LaAg(CO₃)₂ (C2/c, #15), neutral O monovacancy (V_O) by hybrid DFT (HSE06) → change of the net moment by a vacancy 0.00 μB
IrTaO₄ (I4₁md, #109), neutral O monovacancy (V_O) by DFT (r2SCAN) → change of the net moment by a vacancy 0.00 μB
ordered Mg₀.₅Cd₀.₅O (R-3m, #166), neutral Cd monovacancy (V_Cd) by DFT (r2SCAN) → change of the net moment by a vacancy 1.98 μB
Ca₃PbTi₄O₁₂ (Pm, #6), neutral Ti monovacancy (V_Ti) by DFT (r2SCAN) → change of the net moment by a vacancy 0.00 μB
BiScTe₃ (R3m, #160), neutral Te monovacancy (V_Te) by r²SCAN+rVV10 → change of the net moment by a vacancy 0.00 μB
MgHg2Cd2Se5 (C2), neutral Se vacancy by r²SCAN+rVV10 → change of the net moment by a vacancy 0.00 μB
Ba3Au3Zn2 (Cmcm), neutral Zn vacancy by DFT (r2SCAN) → change of the net moment by a vacancy 0.00 μB
Zr8Ga4CN3 (P-3m1), neutral N vacancy by DFT (r2SCAN) → change of the net moment by a vacancy 0.00 μB
BiInO₂ (R-3m, #166), neutral In monovacancy (V_In) by r²SCAN+rVV10 → change of the net moment by a vacancy 0.00 μB
Cu₃AsSe₃S (Cm, #8), neutral Cu monovacancy (V_Cu) by DFT (r2SCAN) → change of the net moment by a vacancy 0.00 μB
V2SiO5 (Fddd), neutral V vacancy by DFT (r2SCAN) → change of the net moment by a vacancy 0.97 μB
L12 trinickel silicide, neutral Ni monovacancy (V_Ni) by DFT (r2SCAN) → change of the net moment by a vacancy 0.00 μB